First-principles data

* Ga2Al2P3Sb in C2, at 3 GPa: PET-OMat-S (machine-learned potential) lowest ω_opt(Γ) (< 0 if imaginary) 83.97 cm^-1
* zinc-blende CdS in F-43m, +2.4% uniaxial strain along [111], other dimensions held: DFT-PBEsol (remark: doubtful) mean high-frequency relative permittivity 6.489, orientationally averaged refractive index in the long-wavelength limit 2.547; vs observed: unstrained CdS (hawleyite, F-43m): refractive index = 2.5 (at 589 nm); unstrained CdS (zincblende, F-43m): electronic permittivity = 5.27